| Compound | Space group | System | Method | Remark | Surface energy σ [J m⁻²] |
|---|---|---|---|---|---|
| Hg2WO4 | C2/c | (010) surface | r²SCAN | perhaps lowered by a distortion | 0.41 |
| Ir2O6Sr | P-31m | (10-12)-oriented surface | r²SCAN | may be polar | 0.95 |
| GeO4Pb | I41/a | (100)-oriented surface | r²SCAN | may be polar | 0.93 |
| chalcopyrite CdSb2Si | - | (110)-oriented surface | r²SCAN | - | 0.50 |
| AsSbSiZn | Cc | (221)-oriented surface | r²SCAN | - | 0.70 |
| ZnSb2 | P43212 | (101) surface | r2SCAN+rVV10 | perhaps lowered by a distortion | 0.57 |
| B2Fe5Si | I4/mcm | (213)-oriented surface | r²SCAN | - | 2.39 |
| olivine lithium zinc bromide | - | (101)-oriented surface | r2SCAN+rVV10 | - | 0.27 |
| arsenopyrite-type AsOsS | - | (11-1)-oriented surface | r²SCAN | - | 1.57 |
| AlTi7 | P-6m2 | (20-21)-oriented surface | r²SCAN | - | 2.07 |
| Co3GeSn2 | P6/mmm | (20-21)-oriented surface | r²SCAN | - | 1.12 |
| GeNa2Sn4Zn | Cc | (11-1)-oriented surface | r²SCAN | may be polar | 0.60 |